{"compound": "Ba2AlSi3", "space_group": "P6/mmm", "method": "DFT (r2SCAN)", "magnetic moment per atom [μ_B/atom]": 0.00}